Computed values

[DD-RSH-CAM] Br1 Cl1 H2 K4 (P2/m, #10), (001)-plane biaxial strain: +1.5%: calculated band gap = 6.59 eV
[r2SCAN+SOC] Ti2HfNbC4 (P4mm): calculated band gap = 0.00 eV
[M08-SO] Bi2 O7 Sr2 (Imma, #74), (010)-plane biaxial strain: -1%: calculated band gap = 4.10 eV
[HSE06] As1 Ba1 O6 Sb1 Sr1 (Cm, #8): calculated band gap = 1.94 eV
[LDA] Ca1 Ga2 O7 P2 (R32, #155): calculated band gap = 3.61 eV
[HISS] N1 Ni3 Sn1 (Pm-3m, #221), ε_biax = +3% in the (111) plane, all other strains zero: calculated band gap = 0.00 eV
[LDA] Ba1 Ca2 P2 (P-3m1, #164), [11-20] axis strained uniaxially by +1.5%: calculated band gap = 1.28 eV
[HSE12+SOC] α-PbO2, +1% uniaxial deformation along [100], cell otherwise fixed: calculated band gap = 0.77 eV [lab value: unstrained PbO2 (β, P42/mnm): optical gap = 1.7 eV]
[LDA] C40 VSi2 (P6222), +1.2% uniaxial strain along [11-20]: calculated band gap = 0.00 eV [lab value: unstrained VSi2 (P6222): band gap = 0 eV (a metal, no gap)]
[evGW0@r2SCAN] In4Bi3SbS4 (P1): calculated band gap = 1.49 eV
[r2SCANh] Cu1 O4 P1 (I-4, #82): calculated band gap = 1.25 eV
[HSE06] HfCoNiSi3 (R3m), +1% biaxial strain in the (0001) plane, other dimensions held: calculated band gap = 0.00 eV
[LDA] Ag1 Au1 Ca2 Te6 Y2 (Amm2, #38), (001)-plane biaxial strain: -1%: calculated band gap = 0.55 eV
[WC] F4 Rb2 V1 (I4/mmm, #139): calculated band gap = 1.14 eV
[r²SCAN] Hf3ZrTi2Au3Cu3 (Cmm2), +2.4% uniaxial strain along [001]: calculated band gap = 0.00 eV
[r²SCAN] In2 Ni3 Sb1 (P6/mmm, #191): calculated band gap = 0.00 eV
[optB86b-vdW] Hf1 Nb1 Se8 Zr2 (C2/m, #12), (100)-plane biaxial strain: -1%: calculated band gap = 0.00 eV
[DD-RSH-CAM] Al2 As3 Ga2 Sb1 (Pmm2, #25), ε_biax = +1.5% in the (001) plane, all other strains zero: calculated band gap = 1.18 eV
[HSE06] As1 Bi1 La3 Sb1 (C2/c, #15), at p = 0.5 GPa: calculated band gap = 0.00 eV
[r2SCAN-L] K4SSe (C2/m): calculated band gap = 1.99 eV
[HSE06] B4 Zr3 (Immm, #71): calculated band gap = 0.00 eV
[DD-r2SCANH] gamma-H4NI: calculated band gap = 6.16 eV
[MGGAC] Br4 Ca1 Cl2 Li2 Mg1 (P1, #1), [010] axis strained uniaxially by -2%: calculated band gap = 6.21 eV
[LDA] Au1 Sn1 (P2/m, #10): calculated band gap = 0.00 eV [lab value: Au1 Sn1 (B8_1, P63/mmc): band gap = 0 eV (a metal, no gap)]
[HSE06] Al3NP2 (P-4m2): calculated band gap = 1.18 eV
[B3PW91] TiSi2C3 (P3m1), -3% uniaxial strain along [0001]: calculated band gap = 2.55 eV
[rev-vdW-DF2] Ga1 Lu1 Nb2 O8 (Cm, #8): calculated band gap = 3.31 eV
[DD-RSH-CAM] As2 Ca1 Ga2 O7 (R32, #155): calculated band gap = 7.01 eV
[GGA-PBEsol] Al2 B1 P3 (P3m1, #156), at p = 1.5 GPa: calculated band gap = 0.77 eV
[HSE12s] Al3AsSb2 (P3m1): calculated band gap = 1.06 eV
[LDA] Cd1 La1 Mg1 Sc1 (F-43m, #216), [100] axis strained uniaxially by -1%: calculated band gap = 0.00 eV
[HSE06] Ca4AuCu (I422), +2% biaxial strain in the (001) plane: calculated band gap = 0.00 eV